First-principles data

N12-SX predicts that Pb2CdSn3S6 (C2/m) has a calculated lowest direct band-gap energy E_dir of 0.905 eV and a median energy of optical excitations of 3.172 eV.